First-principles data

DFT (LDA) run on Heusler Co₂MnGa finished: electronic density of states near the Fermi level (within about 0.2 eV) = 0.514 states/eV per atom, average Fermi velocity = 1.882 10⁵ m/s, spin polarization P close to the Fermi level = 83.36 %, Voigt–Reuss–Hill shear modulus = 98.84 GPa, Young's modulus (Voigt–Reuss–Hill average) = 261.1 GPa, elastic stiffness coefficient c11 = 302.1 GPa
DFT (LDA) run on Ga2 Ge2 Te5 (P3̄m1, #164) finished: E_form = -0.14 eV per atom
PET-OMat-S (machine-learned potential) run on ordered Mg₀.₇₅Zn₀.₂₅O (Pm3̄m, #221), under uniaxial strain of +0.5% in the [110] direction finished: total energy per atom referenced to zero strain = 0.186 meV atom⁻¹, uniaxial stress (tension positive) = 1.250 GPa
rigid-ion Morse (force field) run on ordered Sn₀.₅Ge₀.₅O₂ (Pmn2₁, #31), (001) plane strained biaxially by -2.4% finished: atomic volume = 10.4 Å³ per atom